Calculations on hexagonal Sn2GaLa6 (space group No. 189) with r²SCAN yield a K0 of 45 GPa.

With r²SCAN+rVV10, we obtain for hexagonal CaSrP2 (space group No. 189) a K0 of 54 GPa.

With r²SCAN, we obtain for monoclinic AuPdBi2O6 (space group No. 14) a K0 of 91 GPa.

Calculations on tetragonal IrV7 (space group No. 139) with r²SCAN yield a K0 of 225 GPa.